At the r2SCAN+rVV10 level, Cs7KTl4Mn4Br12Cl12 (C2) shows a crystal density of 4.40 g/cm3, a signed distance to the hull of all other phases (positive above) of 53 meV/atom and a crystal binding energy relative to isolated atoms of 3.19 eV per atom.
At the PBEsol level, monoclinic CaFeAs2 (P21/m, #11) shows a crystal density of 5.51 g/cm3 and a density of states at the Fermi level of 0.30 per eV per atom.
In experiments on ScF3 (Pm-3m), the density is 2.5 g/cm³ and the cohesive energy is 5.86 eV per atom (heats of formation). According to r2SCAN, ScF3 (P6322) has a crystal density of 2.98 g/cm3, a signed distance to the hull of all other phases (positive above) of 10 meV/atom and a crystal binding energy relative to isolated atoms of 5.91 eV per atom.
At the r2SCAN level, chalcopyrite-type LiPN2 shows a crystal density of 2.95 g/cm3, a signed distance to the hull of all other phases (positive above) of -212 meV/atom and a crystal binding energy relative to isolated atoms of 4.60 eV per atom.
According to r2SCAN, orthorhombic NbFeSi (Pnma, #62) has a crystal density of 7.06 g/cm3, a signed distance to the hull of all other phases (positive above) of -54 meV/atom, a crystal binding energy relative to isolated atoms of 5.82 eV per atom and a density of states at the Fermi level of 0.59 per eV per atom.
At the r2SCAN+rVV10 level, monoclinic ScSbSe2 (C2/m, #12) shows a crystal density of 4.95 g/cm3, a signed distance to the hull of all other phases (positive above) of 71 meV/atom and a crystal binding energy relative to isolated atoms of 4.33 eV per atom.
At the r2SCAN level, Co2Ni4B (P4/nbm) shows a crystal density of 8.79 g/cm3, a signed distance to the hull of all other phases (positive above) of 38 meV/atom, a crystal binding energy relative to isolated atoms of 5.00 eV per atom and a density of states at the Fermi level of 0.60 per eV per atom.
At the r2SCAN level, monoclinic Mn2Al9 (P21/c, #14) shows a crystal density of 3.60 g/cm3, a signed distance to the hull of all other phases (positive above) of 40 meV/atom, a crystal binding energy relative to isolated atoms of 3.65 eV per atom and a density of states at the Fermi level of 0.25 per eV per atom.
At the r2SCAN level, HfAgSn2 (P4/nmm) shows a crystal density of 10.22 g/cm3, a signed distance to the hull of all other phases (positive above) of 37 meV/atom, a crystal binding energy relative to isolated atoms of 4.10 eV per atom and a density of states at the Fermi level of 0.44 per eV per atom.
At the r2SCAN level, monoclinic GaNbO2 (P21/m, #11) shows a crystal density of 5.41 g/cm3, a signed distance to the hull of all other phases (positive above) of 54 meV/atom, a crystal binding energy relative to isolated atoms of 5.78 eV per atom and a density of states at the Fermi level of 0.05 per eV per atom.
At the r2SCAN level, rhombohedral CaAlGe3 (R-3m, #166) shows a crystal density of 4.23 g/cm3, a signed distance to the hull of all other phases (positive above) of 39 meV/atom, a crystal binding energy relative to isolated atoms of 3.83 eV per atom and a density of states at the Fermi level of 0.06 per eV per atom.
According to r2SCAN+rVV10, LaVP2 (Pnma) has a crystal density of 5.18 g/cm3, a signed distance to the hull of all other phases (positive above) of 172 meV/atom, a crystal binding energy relative to isolated atoms of 5.27 eV per atom and a density of states at the Fermi level of 0.50 per eV per atom.
At the r2SCAN level, LaVMn2 (R-3m) shows a crystal density of 6.17 g/cm3, a signed distance to the hull of all other phases (positive above) of 168 meV/atom, a crystal binding energy relative to isolated atoms of 3.72 eV per atom and a density of states at the Fermi level of 0.58 per eV per atom.
In the lab, TlSbTe2 (R-3m) shows a density of 7.26 g/cm³. According to r2SCAN+rVV10, rhombohedral TlSbTe2 (thallium antimony telluride) (R-3m, #166) has a crystal density of 7.25 g/cm3 and a crystal binding energy relative to isolated atoms of 2.78 eV per atom.
At the r2SCAN+rVV10 level, Mg2MoSe3 (P-1) shows a crystal density of 5.12 g/cm3, a signed distance to the hull of all other phases (positive above) of 36 meV/atom and a crystal binding energy relative to isolated atoms of 4.09 eV per atom.
At the r2SCAN level, tetragonal Ba3Zn3N4 (P4/mmm, #123) shows a crystal density of 5.42 g/cm3, a signed distance to the hull of all other phases (positive above) of 104 meV/atom, a crystal binding energy relative to isolated atoms of 3.41 eV per atom and a density of states at the Fermi level of 0.37 per eV per atom.